Simulation summary

PBE+D3(BJ) run on trigonal Zn2PBr [P3m1], atomically thin sheet, number of layers: 3 (remark: doubtful) finished: work function = 4.02 eV
PBEsol run on Nb, (111) thin film, approximately 8 Å thick, with Mo on the outermost Nb sites finished: work function = 4.28 eV
r²SCAN+rVV10 run on TiWNi2 [P4/mmm], (110) surface, 5.6 Å film (remark: doubtful) finished: work function = 4.18 eV
PBE run on hexagonal NaIn2(10-11) slab [P6/mmm], 11.1 Å thick finished: work function = 3.31 eV